DFT results

* (111) face of bare rhodium, ordered monolayer of the carboxylic acid C8H8O2 (R-COOH → RCOO* + ½ H2, R = benzyl), 4.02 molecules/nm², 2 per cell: rev-vdW-DF2 mean number of bonds to the surface 2 per molecule, mean bond length from the molecule's O to the surface's Rh 2.08 Å
* interstitial Ga near the a-SiO2/a-InGaZnO4 interface in structure model 2, on the a-SiO2 side, 2.3 Å from interface 2, bonds to O: 5 at charge +3, 1 at charge +1: HSE06 (remark: one site in one model; its depth differs with its charge) net spin moment (charge state +2) 1 μB, length of the Ga atom's shortest bond, to O (charge state +2) 1.961 Å, intrinsic atomic orbital (IAO) charge of the Ga atom (charge state +2) 0.80 e, largest Hirshfeld spin of one atom, on Ga (charge state +2) 0.55 μB
* monoclinic gallium(III) oxide, Au(Ga), Ga site surrounded by 6 O atoms averaging 2.00 Å away, m_tot(q = -1) = 1 μB, m_tot(q = -2) = 0 μB: DD-r2SCAN (remark: it has rearranged away from the named sites) transition level above valence band (-1/-2) 4.37 eV, transition level below conduction band (-1/-2) 1.17 eV
* HfZrO4 (space group Pc), Zn on Hf's site, net spin 0 μB at charge 0 and 1 μB at charge -1: HISS (remark: one charge is never the lowest (negative U)) mass-weighted displacement ΔQ between the charge states (0/-1) 6.23 amu^½ Å, largest displacement of an atom between the charge states (0/-1) 1.07 Å
* zinc-blende gallium arsenide (space group F-43m), Sn(As), charge 0, spin 1/2, about C1 symmetry, nucleus: Ga with 3 As at 2.45 to 2.46 Å and 1 Sn at 2.54 Å, 2.54 Å from the atom with the most spin: r2SCAN on HSE06 geometries (remark: probably depends on the cell's size; sensitive to the k-mesh) net spin on the atom (in its Voronoi cell) 0.000 electrons
* bare m-HfO2(-111) surface, Si atom (in CH3Cl2Si; bonded to C and 2 Cl, and to O of the surface) of reacted SiMeCl3 (split into CH3Cl2Si (on Hf and O) and Cl (on Hf)), adsorbate coverage of 0.76 per nm²: PBEsol ΔSCF on r2SCAN+rVV10 geometries (remark: its lab check passed, but had no case like this; other products may be lower) core-level Si 2p3/2 binding energy (from the vacuum level of the adsorbate-free surface, calibrated to one measured line) 108.09 eV
* C2H4* → 2 CH2* on Al-terminated Ni2Al3(10-11): harmonic transition-state theory on rev-vdW-DF2 (remark: this method missed its lab check on barriers) log10 of the forward rate constant in s⁻¹ (200 °C) -4.2, log10 of the forward rate constant in s⁻¹ (300 °C) -1.2, log10 of the forward rate constant in s⁻¹ (400 °C) 1.0, log10 of the backward rate constant in s⁻¹ (300 °C, per site at unit coverages) -3.8, log10 of the reaction probability per collision from the gas (300 °C) -3.5
* 2H-MoS2 (space group P63/mmc), N on S's site next to W on Mo's site, 2H polytype, at the measured lattice, charge -1, Cs symmetry, local vibrational mode: the highest of 4: HSE06 harmonic wavenumber 609 cm-1